Simulation summary

According to r2SCAN+rVV10, LiAgO2 (space group #12) has a formation energy per atom of -0.89 eV per atom.